ordered Si0.5Sn0.25Ge0.25 in No. 9, +2% uniaxial strain along [001], other dimensions held | LDA | energy relative to the unstrained cell 4.216 meV/atom | uniaxial stress, positive in tension 2.896 GPa